Calculated properties

- EuBi₂O₄I [P4/mmm]: r2SCAN first-neighbor distance r(Bi–O) 2.24 Å, first-neighbor distance r(Eu–O) 2.43 Å, first-neighbor distance r(Bi–I) 3.65 Å
- YRh₄B₄ [P4₂/nmc]: r2SCAN plasma frequency 3.8 eV, root-mean-square Fermi velocity 0.36 ×10⁶ m/s, Allen–Dynes logarithmically averaged phonon energy 19 meV, λ-weighted rms phonon frequency √⟨ω²⟩ 29 meV, electron-phonon coupling constant λ times mean square phonon energy 850 meV², phonon energy at 50% of the integrated e-ph coupling strength λ 15 meV
- BaTe₃O₈ [C2/c]: HSE06 optical permittivity ε_opt 3.76, refractive index n 1.94, birefringence Δn 0.224, below-gap reflectance 0.102, α_el 21.8 Å³ per formula unit
- Rb₂GeS₃ [C2/m], mobile electrons: HSE06+SOC largest ratio of power factor to scattering time at 300 K 4.9 ×10¹⁰ W/(m K² s), largest ratio of power factor to scattering time at 600 K 12 ×10¹⁰ W/(m K² s), largest ratio of power factor to scattering time at 900 K 16 ×10¹⁰ W/(m K² s)
- tau-Mo₂Co₂₁B₆: r2SCAN Mo RMS displacement per axis at 298 K 0.059 Å, Co RMS displacement per axis at 298 K 0.060 Å, B RMS displacement per axis at 298 K 0.069 Å
- Ba6SrZr(BO3)6 [R-3]: r2SCAN ω_LO,max 1346 cm⁻¹
- ScBr₃ [R3̄], 600 K: r2SCAN+rVV10 phonon frequency at which cumulative κ_lat reaches 50% of the total 34 cm⁻¹, phonon frequency at which cumulative κ_lat reaches 90% of the total 107 cm⁻¹
- K2CoSe2 [Ibam]: r2SCAN+rVV10 net magnetization 0.00 Bohr magnetons per atom
- Nb2GaC [R3m]: r2SCAN plasma frequency 4.7 eV, root-mean-square Fermi velocity 0.53 ×10⁶ m/s, total density of states at E_F (spin up + spin down) 0.45 per eV per atom, λ 0.42, transport electron-phonon coupling constant 0.45, median phonon energy weighted by α_tr²F(ω)/ω 24 meV
- MgTi₄(PO₄)₆ [R3̄]: r2SCAN ω_LO,max 1289 cm⁻¹
- BaCoOsO₆ [P312], 600 K: r2SCAN+U third- to second-order force ratio F_3/F_2 in percent at classical thermal displacements 22, 4ph percentage of the scattering rate of heat-carrying modes 13, percentage of κ_lat carried by phonon coherences 10
- BaBi₂O₅ [Cmcm]: HSE06+SOC Seebeck coefficient S (undoped, DOS scattering, 300 K) -38 uV/K, Seebeck coefficient S (undoped, DOS scattering, 600 K) -33 uV/K, Seebeck coefficient S (undoped, DOS scattering, 900 K) -34 uV/K
- Na₂Cd₃(P₂O₇)₂ [P1̄], p-type carriers: r2SCAN+SOC (remark: The holes are so heavy that they may hop rather than move in bands, which the calculation assumes) S at carrier concentration 1e+18 cm⁻³ and T = 300 K 720 uV/K, S at carrier concentration 1e+19 cm⁻³ and T = 300 K 521 uV/K, S at carrier concentration 1e+20 cm⁻³ and T = 300 K 324 uV/K, S at carrier concentration 1e+21 cm⁻³ and T = 300 K 131 uV/K
- CaSiAs₂ [I4̄2d]: r2SCAN frequency ω of the strongest infrared-active mode 413 cm⁻¹, IR intensity of the most intense mode 567 km/mol, sum of IR intensities 1537 km/mol, ω_LO,max 438 cm⁻¹
- Mg₂Al₂Se₃S₂ [P3̄m1], 600 K: r2SCAN+rVV10 frequency at which the normalised accumulated lattice thermal conductivity for 100 nm crystallites reaches 50% 86 cm⁻¹, frequency at which the normalised accumulated lattice thermal conductivity for 100 nm crystallites reaches 90% 134 cm⁻¹
- La₄Cu₄O₄Se₃S [P4mm]: r2SCAN vibrational Helmholtz energy A_vib at 50 K 35 meV atom⁻¹, vibrational Helmholtz energy A_vib at 100 K 30 meV atom⁻¹, vibrational Helmholtz energy A_vib at 200 K 10 meV atom⁻¹, vibrational Helmholtz energy A_vib at 298 K -20 meV atom⁻¹, vibrational Helmholtz energy A_vib at 600 K -155 meV atom⁻¹, vibrational Helmholtz energy A_vib at 1000 K -392 meV atom⁻¹